Calculated properties

Q: What does r2SCAN shifted to the HSE06 gap give for SrMgRu2O8 (No. 164)?
A: The refractive index at 589 nm (E ⊥ c) is 2.22 and the index of refraction along c at a wavelength of 589 nm is 2.10.

Task: estimate the r2SCAN shifted to the HSE06 gap result for NaLi6BiO6 (R-3m).
Answer: refractive index at 589 nm (E ⊥ c) 1.89 and index of refraction along c at a wavelength of 589 nm 1.87

Q: What does r2SCAN+rVV10 shifted to the HSE06 gap give for SrYAuTeSe2 (No. 63)?
A: The real part of the refractive index for E ∥ a at 589 nm is 3.16, the refractive index nb at 589 nm is 3.07 and the index of refraction along c at a wavelength of 589 nm is 3.22.

Q: What does r2SCAN shifted to the HSE06 gap give for Zn2GaAsO6 (C2/c)?
A: The real part of the refractive index for E ∥ a at 589 nm is 1.92, the refractive index nb at 589 nm is 1.95 and the index of refraction at 589 nm for light polarized perpendicular to the ab-plane is 1.95.

Task: estimate the r2SCAN+rVV10 shifted to the HSE06 gap result for Y6RuCl10 (P-1).
Answer: real part of the refractive index at 589 nm with the electric field 34° off the b axis 2.40, index of refraction at 589 nm for light polarized 42° from the c-axis 2.63 and index of refraction at 589 nm for light polarized 51° from the c-axis 2.70

Q: What does r2SCAN shifted to the HSE06 gap give for ThZnPN (R-3m)?
A: The refractive index at 589 nm (E ⊥ c) is 3.41 and the index of refraction along c at a wavelength of 589 nm is 3.61.

Q: What does r2SCAN shifted to the HSE06 gap give for ScZrTaO6 (No. 102)?
A: The refractive index at 589 nm (E ⊥ c) is 2.10 and the index of refraction along c at a wavelength of 589 nm is 2.21.

Q: What does r2SCAN+rVV10 shifted to the HSE06 gap give for C6H13NO4 (No. 13)?
A: The refractive index nb at 589 nm is 1.49, the index of refraction at 589 nm for light polarized 16° from the c-axis is 1.54 and the n (λ = 589 nm, E at 18° to a) is 1.58.

Task: estimate the r2SCAN shifted to the HSE06 gap result for Li2CdGeF8 (Cmmm).
Answer: real part of the refractive index for E ∥ a at 589 nm 1.45, refractive index nb at 589 nm 1.47 and index of refraction along c at a wavelength of 589 nm 1.46

Task: estimate the r2SCAN shifted to the HSE06 gap result for yttrium selenide fluoride (No. 166).
Answer: refractive index at 589 nm (E ⊥ c) 2.32 and index of refraction along c at a wavelength of 589 nm 2.45

Q: What does r2SCAN+rVV10 shifted to the HSE06 gap give for C17H12Cl2FeO (No. 2)?
A: The real part of the refractive index at 589 nm with the electric field 47° off the b axis is 1.74, the n (λ = 589 nm, E at 45° to a) is 1.96 and the index of refraction at 589 nm for light polarized 18° from the c-axis is 1.99.

Q: What does r2SCAN+rVV10 shifted to the HSE06 gap give for K4Na2BiSb (No. 187)?
A: The refractive index at 589 nm (E ⊥ c) is 3.53 and the index of refraction along c at a wavelength of 589 nm is 3.27.